Simulation summary

transition-state theory on rev-vdW-DF2//r²SCAN+rVV10 (no better than guessing on published processes) run on bare Mo(110) against SiOCH (modelled by methylated amorphous SiO₂ with 2.8 Si-CH₃ and 1.4 OH per nm²), initial uptake of bis(ethylcyclopentadienyl)ruthenium after the inhibitor butanal (100 Pa; a layer with a one-molecule gap in each cell wherever it stays), precursor at 10 Pa (remark: this method missed its lab check on sticking probabilities; first steps on ideal surfaces, not a film's selectivity; one patch of a glass that a learned potential made; the limits are for a further step that takes 1 s or no time; the slab may have a lower form; this approach missed its lab check on selectivity; uptake on Mo(110) may be too high; uptake on SiOCH may be too high) finished: lower limit of log10 of the uptake rate on Mo(110) over that on SiOCH (150 °C) = -0.7, upper limit of log10 of the uptake rate on Mo(110) over that on SiOCH (150 °C) = 2.2